Simulation summary

Compound & Space group & Functional & Result \\
\hline
Pt3Cu3Ga2 & Pmmm & r²SCAN & density of states within about 0.2 eV of the Fermi energy 0.240 states/eV per atom; Hill shear modulus 69.47 GPa; VRH Young's modulus 186.2 GPa; ν$_{VRH}$ 0.340; longitudinal wave velocity of the polycrystalline aggregate 4.531 km/s; transverse acoustic velocity v$_{T}$ in polycrystalline form 2.230 km/s \\
MgIrRhAl & F-43m & PET-OMat-S (machine-learned potential) & Hill shear modulus 94.82 GPa; VRH Young's modulus 240.0 GPa; elastic stiffness coefficient c$_{11}$ 288.8 GPa; elastic stiffness coefficient c$_{12}$ 111.3 GPa; elastic stiffness coefficient c$_{44}$ 99.08 GPa; ν$_{VRH}$ 0.265 \\